Computed values

[r2SCAN] Hf2VZn (P4/mmm): maximum spin moment within an atomic sphere = 2.26 μ_B
[r2SCAN+rVV10] InGeAsS (P3m1): density-of-states mass of conduction electrons = 0.30 m₀, N_c at 300 K = 4.1e+18 cm^-3, energy difference between the first and second conduction bands = 0.90 eV, hole effective mass = 0.35 m₀, m_h* (DOS) = 1.3 m₀, VB effective density of states at 300 K = 3.9e+19 cm^-3
[r2SCAN] Mn₂Rh₃Si (Cmmm): net magnetization = 1.6 μ_B/atom
[r2SCAN] Fe₃Ni₃Ir₂ (Immm), 193Ir Mössbauer spectrum: δ_IS (Ir, rel. to Ir metal) = 0.79 mm/s